Computed values

Ru substituting for Co at the coincidence interface of Si-terminated CoSi2(111) with Ta-terminated WC-type TaN(0001), one solute atom per 0.86 nm², matched at 7:12 surface cells, rotated by 10.9°, TaN strained by -2.2% and -2.2%
functional: GGA-PBEsol
remark: not checked against measurements; an idealized interface, with no sites tried inside the TaN
solute binding energy at the most stable site relative to a substitutional site in bulk CoSi2, negative if bound: -1.02 eV

Ta occupying an interfacial Si site in the coincidence-matched Si-terminated CoSi2(111)/β-Si3N4(0001) heterostructure, 0.49 nm² of interface per solute atom, surface cell ratio 4:1, relative rotation 0°, residual Si3N4 strain -1.2% / -1.2%
functional: GGA-PBEsol
remark: not checked against measurements; an idealized interface, with no sites tried inside the Si3N4; depends on the coverage, as the cell is narrow
solute binding energy at the most stable site relative to a substitutional site in bulk CoSi2, negative if bound: -0.10 eV

Ti substituting for Si at the Σ3 (112)[1-10] symmetric tilt grain boundary in fluorite CoSi2, substituting for Si 2.2 Å from the boundary plane, one solute atom per 1.04 nm²
functional: r²SCAN
remark: not checked against measurements
segregation energy E_seg (zero: solute substituting in bulk CoSi2, negative: bound): -0.25 eV

Sb occupying an interfacial Si site in the coincidence-matched Si-terminated CoSi2(111)/Ti(0001) heterostructure, interfacial solute density of one atom per 0.86 nm², 7:12 surface cells in coincidence at 10.9°, titanium layer strained by -2.2% and -2.2%
functional: r²SCAN
remark: not checked against measurements; an idealized interface, with no sites tried inside the Ti; the partner has distorted; the host has moments that may be an artifact; the interface was relaxed in a higher electronic state
solute binding energy at the most stable site relative to a substitutional site in bulk CoSi2, negative if bound: -0.55 eV